Simulation summary

* cobalt aluminide (space group Pm-3m, cubic), V_Co–Ar complex, Ar next to 8 Al and 6 Co, including the vacancy's formation, Ar taken from Ar gas, removed Co referred to the pure element: r²SCAN (remark: not checked against measurements; run without spin, though r2SCAN would give the crystal moments) solution energy without ZPE correction 9.84 eV, heat of solution with zero-point correction 9.88 eV
* tungsten carbide (space group P-6m2, hexagonal), Ge_C: RPBE on r²SCAN geometries (remark: not checked against measurements) heat of solution of germanium (references: bulk Ge, diamond-phase carbon) 4.72 eV
* an extra Ag atom in amorphous InGaZnO4, charge +2, Fermi level at mid-gap, mean over cells' lowest sites: r²SCAN+rVV10 on r²SCAN geometries (remark: not checked against measurements; a learned potential made the glass) insertion energy relative to bulk Ag 0.35 eV, solution energy relative to a free Ag atom -2.82 eV
* dimolybdenum carbide (space group Pbcn, orthorhombic), Pd_C, rich limits set by the pure elements or spontaneous vacancies, ignoring other compounds: PBEsol on r²SCAN geometries (remark: not checked against measurements) Pd impurity formation energy in the Mo-rich limit, referenced to bulk Pd 5.07 eV, Pd impurity formation energy in the C-rich limit, referenced to bulk Pd 5.68 eV
* a-GeS2, one CH4 molecule, at one cell's lowest site, centred 3.77 Å from the nearest atom of the undisturbed glass, closest contact H to S 3.24 Å: r²SCAN+rVV10 (remark: not checked against measurements; a learned potential made the glass) E_sol (vs. free gas, < 0 if bound) -0.33 eV, change in zero-point energy on dissolution 0.02 eV
* molybdenum phosphide (space group P-6m2, hexagonal), O_i, most stable site, O next to 3 Mo and 6 P, O taken from H2O with release of H2: RPBE on rescaled r²SCAN geometries (remark: not checked against measurements) solution energy without ZPE correction 3.14 eV, ΔE_sol (with r2SCAN ZPE correction) 2.94 eV
* added iridium atom in amorphous silicon oxycarbide with 9% C and no H, charge -1, Fermi level at mid-gap, mean over cells' lowest sites: DD-PBE0 on r²SCAN geometries (remark: not checked against measurements; the glass is a bond-switching model; the glass settled further in some cells) solution energy relative to a free Ir atom -2.08 eV
* zirconium disilicide (space group Cmcm, orthorhombic), V_Zr–B complex, B next to 3 Si and 1 Zr, host Si displaced off the lattice sites, including the vacancy's formation, B taken from α-rhombohedral B, removed Zr referred to the pure element: r²SCAN (remark: not checked against measurements) solution energy without ZPE correction 4.65 eV